cubic AlAcO3 (space group Pm-3m)
functional: r²SCAN with independent particles and HSE06's gap
Abbe number: 60.8

rhombohedral HfInAgBr6 (space group R3), gap: HSE06, wavelength: 589, thickness: 500
functional: an independent-particle absorption spectrum (r²SCAN, shifted to HSE06's gap)
Abbe number: 8.4

rhombohedral ZrInNaBr6 (space group R3), gap: HSE06, wavelength: 589, thickness: 500
functional: an independent-particle absorption spectrum (r²SCAN, shifted to HSE06's gap)
Abbe number: 4.8

orthorhombic YSeCl (space group Pmmn), gap: HSE06, wavelength: 589, thickness: 500
functional: an independent-particle absorption spectrum (r²SCAN+D4, shifted to HSE06's gap)
Abbe number: 14.1

Cs2CdI2Cl2 (space group I4/mmm), gap: HSE06, wavelength: 589, thickness: 500
functional: an independent-particle absorption spectrum (r²SCAN+rVV10, shifted to HSE06's gap)
Abbe number: 22.7

tetragonal GaCsO2 (space group I-42d), gap: HSE06, wavelength: 589, thickness: 500
functional: an independent-particle absorption spectrum (r²SCAN, shifted to HSE06's gap)
Abbe number: 41.9